Formula & System & Functional & Remark & Excess normal force per unit width per face along the 5.01 Å cell edge (positive in tension) [N/m] & Excess in-plane normal force per unit width per face perpendicular to the 5.01 Å cell edge (positive in tension) [N/m] & Excess shear stress per face along the 5.01 Å cell edge (absolute value) [N/m] \\
\hline
Pca2_1 HfO2 (001) slab in vacuum (6 cation layers) & polar axis ∥ c, H2O coverage of 1 per 26 Å² cell on each face, face signs from as-cut P & r2SCAN+rVV10 & not checked against measurements; the film left that phase as it relaxed, and what it became depends on the search & -3.47 & 3.21 & 0.98 \\